Calculations on Al6Hf2Na2C7 (P-3m1) with r2SCAN yield a net moment of 0.0 μB per atom.
With HSE06, we obtain for NiMg2O3 (Immm) a net moment of 0.0 μB per atom.
Calculations on Ti2ZrPb3O12 (P2/c) with r²SCAN+rVV10 yield a net moment of 0.0 μB per atom.
Calculations on WC-type OsB with r2SCAN yield a net moment of 0.0 μB per atom.
With r2SCAN, we obtain for CaB4O7 (Pmn21) a net moment of 0.0 μB per atom.
Calculations on Ga3O(NO2)3(NO3)4 (R3) with r2SCAN yield a net moment of 0.0 μB per atom.
With r²SCAN+rVV10, we obtain for Mg3AsP (P3m1) a net moment of 0.0 μB per atom.
With r2SCAN, we obtain for Zn4OsRu3Ni24 (P4/mmm) a net moment of 0.7 μB per atom.
With r²SCAN+rVV10, we obtain for ZrGaS3Br (R-3) a net moment of 0.0 μB per atom.
With r²SCAN0, we obtain for CsAg7Bi8F32 (Cm) a net moment of 0.0 μB per atom.
With r2SCAN, we obtain for Rb4TiNb18O49 (Immm) a net moment of 0.0 μB per atom.
Calculations on Cu2CdSiSe2S2 (Pmn21) with r²SCAN+rVV10 yield a net moment of 0.0 μB per atom.